Simulation summary

compound  space group  case  method  remark  result
monoclinic BaMg2Al2N4  Cm  absolute temperature 600 K  DFT (r2SCAN)  -  lattice thermal conductivity within one 100 nm grain (a) 3.4 W/(m K); lattice thermal conductivity within one 100 nm grain (b) 6.2 W/(m K); lattice thermal conductivity within one 100 nm grain (c) 3.2 W/(m K)
orthorhombic Ho2SiO4S  Pbcm  -  DFT (r2SCAN)  -  highest mode slope 4.5 cm-1/GPa; highest mode Gruneisen parameter 0.46; least Gruneisen parameter of modes from 50 cm-1 -1.0; bulk modulus 102 GPa
LiBeSb  P63mc  -  DFT (r2SCAN)  without LO-TO splitting  highest zone-center phonon 457 cm-1
Na3Co(CO3)2Cl  Fd-3  at 300 K  r2SCAN+U  -  lattice thermal conductivity 1.3 W/(m K); isotopically pure lattice thermal conductivity 1.3 W/(m K); lattice thermal conductivity in 100 nm grains 1.1 W/(m K); lattice thermal diffusivity 0.58 mm²/s; isochoric heat capacity 2.23 MJ/(m³ K); heat capacity weighted anharmonic linewidth percent of frequency 3.7
tetragonal SrMg2V2O8  I41cd  absolute temperature 300 K  DFT (r2SCAN)  -  frequency below which heat is carried (50%) 54 cm-1; frequency below which heat is carried (90%) 298 cm-1
cubic CrAsSe  P213  -  DFT (r2SCAN)  -  vibrational free energy (50 K) 35 meV/atom; vibrational free energy (100 K) 32 meV/atom; vibrational free energy (200 K) 16 meV/atom; vibrational free energy (298 K) -10 meV/atom; vibrational free energy (600 K) -133 meV/atom; vibrational free energy (1000 K) -355 meV/atom
Na2Ga2GeS6  Fdd2  holes  HSE06 + spin-orbit coupling  -  Seebeck coefficient at 300 K (doping 1e+18 per cm³) 541 μV/K; Seebeck coefficient at 300 K (doping 1e+19 per cm³) 346 μV/K; Seebeck coefficient at 300 K (doping 1e+20 per cm³) 180 μV/K; Seebeck coefficient at 300 K (doping 1e+21 per cm³) 93 μV/K
monoclinic Ba5CrN5  C2/m  -  r2SCAN+rVV10  -  percent change of axes for 1 percent of volume (a) 0.27; percent change of axes for 1 percent of volume (b) 0.16; percent change of axes for 1 percent of volume (c) 0.58
sulvanite Cu3NbTe4  P-43m  -  r2SCAN+rVV10  -  isochoric specific heat at 298 K 0.240 J/(g K)
cubic TaMnCoAl  F-43m  -  DFT (r2SCAN)  -  static dielectric constant 54.1
SrBi2Ta2O9  I4/mmm  holes  r2SCAN + spin-orbit coupling  -  highest power factor over relaxation time (300 K) 19 ×10¹⁰ W/(m K² s); highest power factor over relaxation time (600 K) 30 ×10¹⁰ W/(m K² s); highest power factor over relaxation time (900 K) 36 ×10¹⁰ W/(m K² s)
monoclinic Ca2W3O8  Cm  free carriers (electrons)  r2SCAN+U + spin-orbit coupling  -  highest power factor over relaxation time (300 K) 15 ×10¹⁰ W/(m K² s); highest power factor over relaxation time (600 K) 20 ×10¹⁰ W/(m K² s); highest power factor over relaxation time (900 K) 19 ×10¹⁰ W/(m K² s)